First-principles data

compound, symmetry, case, theory, result
Sn2GeSi, R3m, "+3.6% biaxial strain in the (0001) plane, other dimensions held", DFT (PBEsol), calculated VBM–CBM gap 0.00 eV
HfZr3O8, C222, biaxially strained by +1.5% in the (100) plane, DFT (PBE), V/N 14.7 Å^3/atom